Computed values

We ran PBEsol on HSE06 geometries on copper at the germanium position (Cu_Ge) in tetragonal germanium dioxide (charge +1, spin 2, about C2v symmetry, nucleus: Cu with 6 O at 1.90 to 1.98 Å, part of the defect and with the most spin) (remark: transition-metal guests' couplings missed their lab check; not a gapped ground state in this method; much of the isotropic part may be the PAW potential's error; the orbital term is left out, and may be large) and found that its isotropic ⁶³Cu hyperfine coupling a is -99.6 MHz.
When the copper–calcium complex (Cu_i–Ca_Al) in sapphire (alumina) (charge +2, spin 1, about C1 symmetry, nucleus: Cu with 6 O at 1.87 to 1.92 Å and 1 Al at 2.27 Å, part of the defect and with the most spin) is calculated with DD-PBE0 on HSE06 geometries (remark: transition-metal guests' couplings missed their lab check; much of the isotropic part may be the PAW potential's error; the orbital term is left out, and may be large), the isotropic ⁶³Cu hyperfine coupling a is -320 MHz.
When the copper–germanium complex (Cu_i–Ge_Si) in α-quartz silica in P3_221 (charge +2, spin 1/2, about C1 symmetry, nucleus: Cu with 4 O at 1.88 to 2.24 Å, part of the defect and with the most spin) is calculated with r2SCAN on HSE06 geometries (remark: transition-metal guests' couplings missed their lab check; much of the isotropic part may be the PAW potential's error; the orbital term is left out, and may be large), the isotropic ⁶³Cu hyperfine coupling a is 132 MHz.
When copper at the lanthanum position (Cu_La) in A-lanthanum oxide (charge -1, spin 1/2, about Cs symmetry, nucleus: Cu with 4 O at 1.93 to 2.12 Å and 2 La at 3.20 Å, part of the defect and with the most spin) is calculated with PBEsol on HSE06 geometries (remark: transition-metal guests' couplings missed their lab check; much of the isotropic part may be the PAW potential's error; the orbital term is left out, and may be large), the isotropic ⁶³Cu hyperfine coupling a is -176 MHz.